{"formula": "alpha-Ti", "case": "V_Ti×, pure-element reservoirs, 36-atom supercell", "measured": "Ti (P63/mmc): vacancy formation energy 1.27 eV", "xc": "MEAM (force field)", "formation energy [eV]": 1.82}
{"formula": "2H-S2Sn", "xc": "LDA (VWN)", "hole mass (harmonic mean over directions) [m_e]": 0.667}